Computed values

low-density a-InGaZnO4 model with ρ = 5.24 g·cm⁻³, O atom (neighbours Ga at 1.81 Å (which has 4 O), Ga at 1.87 Å (4 O), In at 2.23 Å (6 O)), quenched, defect-free, sample ID 3, 1 eV broadening applied, energy calibrant: measured ZnO peak by LAK with a full core hole on r²SCAN geometries (remark: such values missed their lab check; a learned potential made the glass) => onset energy of the oxygen K-edge NEXAFS spectrum at the 0.25 Mb level 532.22 eV, centre of gravity of the oxygen K-edge X-ray absorption spectrum over 528–548 eV 538.46 eV, O K-edge XAS peak position (1st of 2 peaks) 536.2 eV, position of the 2nd of 2 oxygen K-edge absorption peaks 546.0 eV